PBEsol predicts that CuRb3I2 (No. 71) (under biaxial strain of +0.5% in the (001) plane) has a wavenumber of the lowest-lying optical phonon at the Brillouin zone centre (negative if imaginary) of 34.18 cm-1. SCAN+rVV10 gives AlGaIn2P4 (No. 6) (-3% uniaxial deformation along [010]) a mean atomic volume of 22.3 Å^3/atom. PBEsol gives Al2CuAsTe2 (No. 119) a ΘD (elastic) of 275.3 K. PET-OMAD-S (machine-learned potential) predicts that B4P2AsSb (No. 25) has a ΘD (elastic) of 647.6 K.